r2SCAN meta-GGA gives B2 AuCd a magnetization M of 0.00 Bohr magnetons per atom. rev-vdW-DF2 gives rhombohedral Ca$_{4}$S$_{3}$ (space group R$\bar{3}$m) a magnetization M of 0.00 Bohr magnetons per atom.